Simulation summary

formula	symmetry	theory	remark	net spin moment [μ_B/atom]
TiMo2Al	Fm-3m, No. 225	r2SCAN	the magnetic order is undecided	0.23
NaB2P2	Pmm2, No. 25	PBEsol	-	0.00
CsAcO2	P6_3/mmc, No. 194	r2SCAN	-	0.00
Li2B3N3I2	P321, No. 150	rev-vdW-DF2	-	0.00